DFT results

## a-Ge$_{21}$S$_{50}$Sb$_{29}$
r²SCAN with HSE06's shift results
remark: a learned potential made the glass
index of refraction at 1550 nm: 3.104

## a-Ge$_{41}$Sb$_{25}$Se$_{34}$
r²SCAN with HSE06's shift results
remark: a learned potential made the glass
index of refraction at 1550 nm: 4.436

## amorphous As16In8Te76
r²SCAN with HSE06's shift results
remark: a learned potential made the glass
index of refraction at 1550 nm: 4.441

## amorphous Ge18Te82
r²SCAN with HSE06's shift results
remark: a learned potential made the glass
index of refraction at 1550 nm: 4.425